When trigonal CaTiSeO6 (P-31c) is calculated with r²SCAN, the linear pressure coefficient of E_g is 16.2 meV/GPa, the calculated derivative of the band gap with respect to ln V is -1.75 eV, the calculated direct-gap volume deformation potential a_V is -1.56 eV and the hydrostatic bulk modulus is 108 GPa.
We ran r²SCAN on hexagonal HfPtZn (P-62m) and found that its D(E_F) with spin-orbit interaction is 0.47 per eV per atom and its atomization energy per atom with SOC is 5.09 eV per atom.